Simulation summary

## TlUCl₄ (C2/c, #15)
r2SCAN+U results
effective density of valence states at 300 K: 6.9e+19 per cm³
distance to the next valence band of its spin: 0.07 eV
distance to the valence top of the other spin: 1.97 eV

## GaVF₆ (R3̄, #148)
r2SCAN+U shifted to the HSE06 gap results
onset of direct absorption at 1 per μm: 3.81 eV
computed onset above band gap: 0.07 eV
onset of direct absorption at 10 per μm: 7.17 eV
direct absorption at 589 nm: 0.00 per μm
efficiency of an ideal solar cell 0.5 μm thick by direct absorption: 0.1 %

## La3CuSnS7 (P63)
r2SCAN meta-GGA results
r2SCAN gap without the coupling: 2.11 eV

## MnF₂ (P4₂/nmc, #137)
r2SCAN+U results
Neel temperature: 11 K
mean field temperature: 19 K
Curie Weiss temperature: -46 K
magnon bandwidth: 2.5 meV
fastest magnon speed: 0.94 km/s
experiment: MnF2 (P42/mnm): Néel temperature 67.33 K (specific heat); MnF2 (body-centred tetragonal, P42/mnm): Curie-Weiss temperature -82 K

## Ta2AlC (R3m)
r2SCAN meta-GGA results
elastic constant (C11): 364 GPa
elastic constant (C12): 134 GPa
elastic constant (C13): 129 GPa
elastic constant (C33): 353 GPa
elastic constant (C44): 152 GPa
elastic constant (C14): -27.6 GPa

## BaZn₃(BO₃)₂F₂ (P3̄, #147)
r2SCAN meta-GGA results
electron density of states mass: 0.46 m_e
effective density of conduction states at 300 K: 7.7e+18 per cm³
distance to the next conduction band: 2.27 eV
hole mass: 3.7 m_e
hole density of states mass: 16 m_e
effective density of valence states at 300 K: 1.6e+21 per cm³

## K₄YPu₃O₁₂ (I4/mmm, #139)
r2SCAN meta-GGA results
effective density of valence states at 300 K: 3.6e+20 per cm³
distance to the next valence band of its spin: 0.25 eV
distance to the valence top of the other spin: 1.48 eV

## YCu7O12 (Im-3)
r2SCAN meta-GGA results
nearest neighbours (Cu–O): 1.85 Å
nearest neighbours (Y–O): 2.54 Å

## ScHfRu2 (P4/mmm)
r2SCAN meta-GGA results
computed band gap with spin-orbit coupling: 0.00 eV

## Ag2RhGa (P4/mmm)
r2SCAN meta-GGA results
plasma frequency: 4.58 eV
rms Fermi velocity: 7.77 ×10⁵ m/s
resistivity times mean free path: 19.3 ×10⁻¹⁶ Ω m²
lowest plasma frequency: 3.08 eV
highest plasma frequency: 5.17 eV
resistivity times mean free path along best axis: 15.9 ×10⁻¹⁶ Ω m²

## LaZn₃As₃ (R3̄, #148)
r2SCAN meta-GGA results
band centre from the valence band top (filled shells, As 4s): -10.78 eV
electrons per atom (filled shells, As 4p): 4.3
band centre from the valence band top (filled shells, As 4p): -2.58 eV

## ScGa (Cmcm)
r2SCAN meta-GGA results
formation energy: -0.68 eV per atom